Simulation summary

We ran r2SCAN meta-GGA on Mg on Hf's site next to Y on Hf's site in HfO2 (space group Pca21) (in its lowest form at each charge) (remark: the pair may not be bound; not checked against measurements) and found that its relaxation volume (charge -3, Fermi level at the valence band top) is 10.7 Å³, its relaxation volume (charge -3, Fermi level at the conduction band bottom) is 5.4 Å³, its slope of the formation energy with tensile biaxial strain in the (001) plane (charge -3, Fermi level at the valence band top) is -175 meV/% and its slope of the formation energy with tensile strain under uniaxial stress along [100] (charge -3, Fermi level at the valence band top) is 2 meV/%.
When Ag on Zn's site next to Li on Zn's site in wurtzite ZnO (space group P63mc) (in its lowest form at each charge) is calculated with r2SCAN meta-GGA (remark: the pair may not be bound; not checked against measurements), the relaxation volume (charge -2, Fermi level at the valence band top) is 2.5 Å³, the relaxation volume (charge -2, Fermi level at the conduction band bottom) is -0.8 Å³, the slope of the formation energy with tensile biaxial strain in the (001) plane (charge -2, Fermi level at the valence band top) is -10 meV/%, the slope of the formation energy with tensile strain under uniaxial stress along [100] (charge -2, Fermi level at the valence band top, minimum over orientations) is -3 meV/% and the slope of the formation energy with tensile strain under uniaxial stress along [100] (charge -2, Fermi level at the valence band top, maximum over orientations) is -1 meV/%.
We ran HSE06 hybrid DFT on a defect pair of a Ge substitutional on Ga and a Li substitutional on Ga in wurtzite gallium nitride (lowest formation energy configuration for each q) (remark: not checked against measurements) and found that its relaxation volume (charge 0) is 1.0 Å³, its slope of the formation energy with tensile biaxial strain in the (001) plane (charge 0) is -47 meV/%, its slope of the formation energy with tensile strain under uniaxial stress along [100] (charge 0, minimum over orientations) is -18 meV/% and its slope of the formation energy with tensile strain under uniaxial stress along [100] (charge 0, maximum over orientations) is -15 meV/%.
When Ge on Al's site next to S on N's site in wurtzite AlN (space group P63mc) (in its lowest form at each charge) is calculated with HSE06 hybrid DFT (remark: the pair may not be bound; not checked against measurements), the relaxation volume (charge +2, Fermi level at the valence band top) is 13.2 Å³, the relaxation volume (charge +2, Fermi level at the conduction band bottom) is 27.2 Å³, the slope of the formation energy with tensile biaxial strain in the (001) plane (charge +2, Fermi level at the valence band top) is -58 meV/%, the slope of the formation energy with tensile strain under uniaxial stress along [100] (charge +2, Fermi level at the valence band top, minimum over orientations) is -21 meV/% and the slope of the formation energy with tensile strain under uniaxial stress along [100] (charge +2, Fermi level at the valence band top, maximum over orientations) is -19 meV/%.
We ran DD-r2SCAN on a defect pair of a N substitutional on O and a P substitutional on Si in zircon-type hafnium silicate (lowest formation energy configuration for each q) (remark: not checked against measurements) and found that its relaxation volume (charge 0) is -0.6 Å³, its slope of the formation energy with tensile biaxial strain in the (001) plane (charge 0) is -20 meV/%, its slope of the formation energy with tensile strain under uniaxial stress along [100] (charge 0, minimum over orientations) is -11 meV/% and its slope of the formation energy with tensile strain under uniaxial stress along [100] (charge 0, maximum over orientations) is -7 meV/%.
When a defect pair of a Ca substitutional on Ga and a F substitutional on O in monoclinic gallium oxide (lowest formation energy configuration for each q) is calculated with HSE06 hybrid DFT (remark: not checked against measurements), the relaxation volume (charge +1, Fermi level at the valence band top) is 14.0 Å³ and the relaxation volume (charge +1, Fermi level at the conduction band bottom) is 21.4 Å³.